First-principles data

compound  space group  system  theory  result
Nb4AlC3 MAX phase  -  -  DFT (PBE)  density of states N(E) averaged over approximately EF ± 0.4 eV 0.297 states/eV per atom
WVS2Se2  P-6m2, No. 187  -  PBE+D3(BJ)  net magnetization 0.14 μB/atom
W2Mo2S5Se3  P3m1, No. 156  ε_biax = +1.2% in the (0001) plane  rVV10  volume per atom 19.9 Å3/atom
Na3VAs2Cl2  Fmm2, No. 42  -  GW (G₀W₀@PBE)  computed min. direct gap 2.099 eV
cotunnite (lead dichloride)  Pnma, No. 62  ε_biax = +3% in the (001) plane  r2SCAN meta-GGA  strain energy Es 6.700 meV atom⁻¹; average in-plane stress (tensile positive) 1.378 GPa
TaTi2VSi4  Pmm2, No. 25  pressurized to 12 GPa  optB88-vdW  volume per atom 13.7 Å3/atom
Hg2STe  Pmmn  -  DFT (PBEsol)  lattice parameter along the a axis 3.979 Å; unit-cell edge length b 5.846 Å; c 8.162 Å; density ρ 9.810 g/cm³; mean NN distance 2.752 Å; minimum nearest-neighbour distance for Hg 2.649 Å
Co4HfZrSi4  C2/m  -  r2SCAN meta-GGA  volume per atom 13.2 Å3/atom